First-principles data

* Ni2IrHf5 (Fmmm), neutral iridium-on-nickel antisite, 32-atom simulation cell, with respect to the elemental phases: DFT-PBEsol defect formation energy -0.75 eV
* AlOs, thin (110)-oriented layer, thickness ≈ 11 Å: WC work function Φ 5.00 eV
* Ru4Pt3 (I4/mmm), (110) surface, 9.5 Å film: DFT-HSE06 (remark: doubtful: it includes the strain energy of another functional's geometry) surface energy per unit area 2.94 J/m2
* Fe7Co (P-6m2): DFT (LDA) (remark: doubtful: the cells may be in different spin or electronic states, so their differences needn't come from the stated change) near-Fermi-level density of states (DOS, window half-width ≈ 0.4 eV) 1.335 states/eV per atom
* rhenium ditelluride (ReTe2), neutral tellurium vacancy (site 2 of 4) in a sheet, supercell size: 36 atoms: DFT-HSE06 thickness excluding van der Waals radii 4.184 Å, mean radial displacement of the defect's first coordination shell (positive outward) -0.059 Å, largest host-atom relaxation distance 0.224 Å
* ZrMoHfTaC2N2 (C2/m): DFT-PBEsol mean atomic volume 11.2 Å3/atom
* TaAu4 (C2/m), Ti substituting for Ta, 1 in 6: DFT-HSE06 (remark: doubtful: it includes the strain energy of another functional's geometry) energy of substitution -1.58 eV
* PdK2CsF5 (P4/mbm), neutral fluorine vacancy (6-fold site), supercell size: 36 atoms: DFT-PBEsol calculated energy gap between occupied and unoccupied states 0.991 eV